crystal	symmetry	case	theory	maximum PF/τ at room temperature [×10¹⁰ W/(m K² s)]	maximum PF/τ at 600 K [×10¹⁰ W/(m K² s)]	maximum PF/τ at 900 K [×10¹⁰ W/(m K² s)]
orthorhombic Ba$_5$As$_2$OS	Cmc2$_1$	electrons	HSE06 + SOC	4.0	9.9	16